r²SCAN run on Li2Ti2Ir2GaSi [P-4m2], 193Ir Mössbauer spectrum finished: Mössbauer quadrupole splitting of iridium = 1.10 mm/s, electric field gradient Vzz at Ir = 6.92 ×10²¹ V/m², Ir-site field-gradient asymmetry parameter = 0.46
r²SCAN run on CaLaNi2 [Amm2] finished: lowest bulk plasmon energy = 9.39 eV, spectral width of the indefinite-permittivity range = 0.00 eV
r²SCAN run on Y3Cu3Al [C2/m] finished: Fermi-level density of states = 0.74 per eV per atom, band-structure Sommerfeld coefficient γ_band = 12.25 mJ/(mol K²)
r2SCAN+U shifted to the HSE06 gap run on TlAg2NiF8 [P2/m] finished: photon energy at which the direct absorption coefficient reaches 10 μm⁻¹ = 0.76 eV, coefficient of direct absorption for 589 nm light = 1.5 per μm
r²SCAN run on ZnAu2F8 [P21/c], neutral gold-site vacancy (VAu), Au-rich regime finished: ΔEf = 5.9 eV
DD-RSH-CAM run on KSb [P21/c], antimony-site vacancy (VSb), Wyckoff position 4e at (0.32, 0.6, 0.29) finished: (+/−) thermodynamic transition level below the conduction band edge = 0.49 eV
r²SCAN run on Ta2V3B6 [Cmmm] finished: lowest bulk plasmon energy = 23.92 eV, spectral width of the indefinite-permittivity range = 0.00 eV
r²SCAN run on Fe5Ir [Cmmm] finished: electric field gradient Vzz at Ir = -1.90 ×10²¹ V/m², Ir-site field-gradient asymmetry parameter = 0.61, magnitude of e²qQ/h at the Ir site = 37.5 MHz, highest-frequency Ir NQR line = 19.8 MHz